According to r²SCAN+U, Cs2V3O8 (P4bm) has a ΔE$_{f}$ of -2.47 eV/atom. According to r²SCAN, HfPbCa$_{3}$O$_{6}$ (R$\bar{3}$c) has a ΔE$_{f}$ of -2.84 eV/atom. According to PBEsol, Rh$_{2}$CsAs$_{2}$ (I4/mmm) has a ΔE$_{f}$ of -0.62 eV/atom. According to PBE, Al$_{2}$Pt$_{7}$La$_{3}$ (R$\bar{3}$m) has a ΔE$_{f}$ of -1.08 eV/atom. According to HSEsol, C1b AgMgAs has a ΔE$_{f}$ of -0.41 eV/atom. According to r²SCAN, Tl$_{5}$Pt$_{6}$Na$_{2}$ (P6/mmm) has a ΔE$_{f}$ of -0.23 eV/atom. According to r²SCAN+rVV10, Au$_{3}$BiI$_{6}$ (R3) has a ΔE$_{f}$ of -0.19 eV/atom. At the r²SCAN+rVV10 level, CuCsCl$_{3}$ (C2/c) shows a ΔE$_{f}$ of -1.48 eV/atom. At the PBE level, tetragonal trirutile Ta$_{2}$CrO$_{6}$ shows a ΔE$_{f}$ of -2.52 eV/atom. At the r²SCAN level, ScYLi$_{2}$O$_{4}$ (P2/c) shows a ΔE$_{f}$ of -3.13 eV/atom. At the r²SCAN level, BaAg$_{2}$Se$_{2}$ (I4/mmm) shows a ΔE$_{f}$ of -1.03 eV/atom. According to r²SCAN+rVV10, Al3RhO6 (P-1) (no spin) has a ΔE$_{f}$ of -2.71 eV/atom.